First-principles data

We ran r²SCAN on TaTiCaLiO6 [R3, #146] and found that its total magnetic moment per atom is 0.00 Bohr magnetons per atom.

When Cr5Ho13Sb6O42 [C2/m, #12] (temperature: 300) is calculated with Boltzmann equation in PET-OMat, on a structure that the potential relaxed and DFT didn't, the isotropic average of the lattice thermal conductivity κl at 300 K from MLP-based BTE calculations is 2.06 W/m·K, the orientation-averaged phonon thermal conductivity at 300 K excluding phonon-isotope scattering (BTE with MLIP force constants) is 2.06 W/m·K, the mean relative phonon linewidth at 300 K (BTE, machine-learning potential) is 3.93 %, the off-diagonal fraction κOD/κL at 300 K (phonon Boltzmann transport, MLFF) is 33.27 %, the four-phonon scattering rate normalized to the total rate for heat-carrying phonons at 300 K (BTE with MLP force constants) is 10.0 % and the MLIP-BTE mean free path Λ50 at 50% thermal conductivity accumulation at 300 K is 39.7 nm.

We ran time-dependent r²SCAN on IrOsRe6 [P-3m1, #164] and found that its TDDFT principal electron energy-loss peak position is 29.3 eV.

When FeBaN2 [Cmce, #64] (temperature: 300) is calculated with Boltzmann equation in PET-OMat, on a structure that the potential relaxed and DFT didn't, the off-diagonal fraction κOD/κL at 300 K (phonon Boltzmann transport, MLFF) is 6.69 %, the four-phonon scattering rate normalized to the total rate for heat-carrying phonons at 300 K (BTE with MLP force constants) is 7.0 %, the MLIP-BTE mean free path Λ50 at 50% thermal conductivity accumulation at 300 K is 22.5 nm, the κph(300 K) along a from Boltzmann transport with a machine-learned force field is 3.91 W/m·K, the bb component of the lattice thermal conductivity tensor at 300 K (BTE with MLIP force constants) is 1.97 W/m·K and the MLIP-based BTE lattice thermal conductivity along c at 300 K is 3.76 W/m·K.